amorphous InGaZnO4 with a low mass density of 5.53 g cm⁻³, O atom (bonded to 1 Ga and 2 Zn; 3.63 Å from the defect) at an O vacancy (charge +2; the missing O was bonded to 2 Ga and 2 Zn; nearest metals Zn at 2.1 Å, Ga at 2.3 Å, Ga at 2.4 Å, Zn at 2.4 Å and Ga at 2.9 Å) / DFT-r2SCAN (remark: such values missed their lab check; a learned potential made the glass) / quadrupole coupling C_Q of ¹⁷O: 5.39 MHz / field-gradient asymmetry η: 0.84
amorphous indium gallium zinc oxide with an atomic ratio of In:Ga:Zn = 2:3:1, O atom (bonded to 2 In and 1 Ga; to 3 In and 1 Ga without the defect; 2.13 Å from the defect) at an O vacancy (charge 0; the missing O was bonded to 1 In and 2 Ga; nearest metals In at 1.4 Å, Ga at 2.0 Å, Ga at 2.5 Å, Zn at 3.5 Å and Ga at 3.5 Å) / DFT-r2SCAN (remark: such values missed their lab check; a learned potential made the glass; the sign means little, as η is near 1) / quadrupole coupling C_Q of ¹⁷O: -4.21 MHz / field-gradient asymmetry η: 0.96
amorphous indium gallium zinc oxide with an atomic ratio of In:Ga:Zn = 1:1:4, O atom (bonded to 1 In, 1 Ga and 1 Zn at 1.86 to 2.06 Å), defect-free, melt-quenched sample 1 / DFT-r2SCAN (remark: such values missed their lab check; a learned potential made the glass) / quadrupole coupling C_Q of ¹⁷O: 5.38 MHz / field-gradient asymmetry η: 0.20
amorphous In-Ga-Zn oxide (In:Ga:Zn = 1:3:6), O atom (bonded to 1 In, 1 Ga and 2 Zn at 1.81 to 2.34 Å), defect-free, quenched sample 4 / HSE06 on r²SCAN geometries (remark: such values missed their lab check; a learned potential made the glass) / quadrupole coupling C_Q of ¹⁷O: -3.87 MHz
a-In-Ga-O (cation ratio In:Ga = 1:2), O atom (neighbours Ga at 1.81 Å (which has 4 O), Ga at 1.91 Å (4 O), In at 2.14 Å (5 O); 2.56 Å from the defect) at an O vacancy holding one H (charge +1; as H on metal; the missing O was bonded to 1 In and 2 Ga; nearest metals Ga at 1.9 Å, Ga at 2.0 Å, In at 2.3 Å, In at 3.3 Å and Ga at 3.5 Å) / LAK on r²SCAN geometries (remark: such values missed their lab check; a learned potential made the glass) / quadrupole coupling C_Q of ¹⁷O: 6.01 MHz / field-gradient asymmetry η: 0.41
amorphous In-Ga-Zn oxide (In:Ga:Zn = 4:2:3), O atom (bonded to 1 In and 2 Ga; 3.86 Å from the defect) at interstitial H (charge +1; as a hydroxyl; nearest metals In at 2.6 Å, In at 2.7 Å, Zn at 2.9 Å, In at 3.2 Å and In at 3.3 Å) / DFT-r2SCAN (remark: such values missed their lab check; a learned potential made the glass) / quadrupole coupling C_Q of ¹⁷O: 3.58 MHz / field-gradient asymmetry η: 0.54
amorphous indium gallium zinc oxide with an atomic ratio of In:Ga:Zn = 3:1:2, O atom (neighbours Zn at 1.95 Å (which has 4 O), Zn at 2.15 Å (4 O), In at 2.15 Å (5 O), In at 2.26 Å (5 O); 2.6 Å from the defect) at an O vacancy holding one H (charge +1; as H on metal; the missing O was bonded to 1 In and 3 Zn; nearest metals Zn at 2.0 Å, In at 2.1 Å, Zn at 2.4 Å, Zn at 2.5 Å and Zn at 3.4 Å) / HSE06 on r²SCAN geometries (remark: such values missed their lab check; a learned potential made the glass) / quadrupole coupling C_Q of ¹⁷O: 2.92 MHz / field-gradient asymmetry η: 0.84
amorphous In-Ga-Zn oxide (In:Ga:Zn = 1:1:2), O atom (bonded to 1 In, 1 Ga and 2 Zn at 1.88 to 2.26 Å), defect-free, quenched sample 6 / DFT-r2SCAN (remark: such values missed their lab check; a learned potential made the glass) / quadrupole coupling C_Q of ¹⁷O: 2.58 MHz / field-gradient asymmetry η: 0.72